According to r2SCAN meta-GGA, MgRhCu2 (P4/mmm) has a ΔHf of -0.19 eV per atom.
At the r2SCAN meta-GGA level, KAg2PSe4 (I-42m) (fixed KAg2PS4 cell) shows a theoretical smallest direct gap of 1.026 eV.